DFT results

1. orthorhombic NiZrB2 (Pnma): r²SCAN mean atomic volume 10.4 A^3/atom
2. tetragonal Re3Mo5 (P-4m2): GGA-PBEsol electron-phonon resistivity at 300 K 53.3 μΩ·cm
3. trigonal LiC8 (P-3m1): r²SCAN+rVV10 mean atomic volume 8.0 A^3/atom
4. tetragonal Ga2BeCoTh (I4mm): r²SCAN volumetric mass density 8.74 g/cm³, energy relative to the most stable decomposition products 161 meV atom⁻¹, cohesive energy 4.38 eV atom⁻¹, D(EF) 0.41 per eV per atom
5. hexagonal Mo3TlSe3 (P63/m): r²SCAN volumetric mass density 7.45 g/cm³, cohesive energy 4.38 eV atom⁻¹
6. cubic ordered Mg0.5Zn0.5Te (F-43m): r²SCAN mean atomic volume 31.2 A^3/atom
7. monoclinic Sr4Ba2N3H3 (C2/m): DD-r²SCANH with spin-orbit coupling calculated Eg 2.84 eV
8. hexagonal CaRa2Br6 (P-62m): r²SCAN+rVV10 volumetric mass density 5.56 g/cm³, energy relative to the most stable decomposition products 23 meV atom⁻¹, cohesive energy 4.02 eV atom⁻¹
9. hexagonal antiperovskite BiBa3N: r²SCAN+rVV10 (remark: without LO-TO splitting) highest-frequency Γ mode without LO–TO splitting 447 cm^-1
10. orthorhombic WNbNO7 (Imm2): r²SCAN+D4 enthalpy of formation -1.86 eV atom⁻¹
11. monoclinic WS4 (Cm): r²SCAN+D4 electron density-of-states effective mass 1.67 m_0, minimum energy separation to the next conduction band for states near the CBM 0.01 eV, lightest principal electron mass 0.32 m_0, m*e along the heaviest axis 4.48 m_0, energy separation to the next conduction band at the CBM 0.01 eV, valence-band DOS effective mass 1.63 m_0
12. monoclinic Te3O5F2 (P21): r²SCAN+rVV10 volumetric mass density 5.75 g/cm³, energy relative to the most stable decomposition products 31 meV atom⁻¹, cohesive energy 3.76 eV atom⁻¹
13. orthorhombic AgTlTe (Pnma): r²SCAN r2SCAN high-frequency relative permittivity 14.74
14. cubic ZrUCs2O6 (Fm-3m): DFT-LDA calculated direct band gap 1.95 eV
15. cubic Pb3TlSe3S (Pm-3m): anisotropic Eliashberg theory in PBEsol anisotropic Eliashberg Tc 5.7 K
16. rhombohedral NbTi6Zr (R3m): r²SCAN magnetic moment per atom 0.00 μB/atom
17. cubic lithium cesium molybdate: r²SCAN+rVV10 volumetric mass density 3.40 g/cm³, cohesive energy 5.15 eV atom⁻¹
18. tetragonal Sn2PdRuHf2 (P-4m2): r²SCAN magnetic moment per atom 0.00 μB/atom
19. RbBeP (P63/mmc): G0W0@r²SCAN (with r²SCAN's spin-orbit coupling added) calculated lowest direct energy gap at the G0W0 level including spin–orbit interaction 2.15 eV, calculated ΔEg (direct minus fundamental, SOC-corrected G0W0) 0.00 eV
20. monoclinic BeGeO3 (Cc): HSE calculated direct band gap 5.71 eV
21. monoclinic MnCuLi3O5 (C2/m): r²SCAN+U volumetric mass density 4.27 g/cm³, energy relative to the most stable decomposition products 65 meV atom⁻¹
22. orthorhombic PbCs2F4 (Aea2): HSE calculated Eg 5.07 eV
23. cubic Tl4Hg3 (I-43d): r²SCAN+rVV10 volumetric mass density 11.98 g/cm³, energy relative to the most stable decomposition products 22 meV atom⁻¹, cohesive energy 1.66 eV atom⁻¹, D(EF) 0.48 per eV per atom
24. orthorhombic YBH (Cmcm): r²SCAN+rVV10, from the optical spectrum ħω_p (Drude) 4.50 eV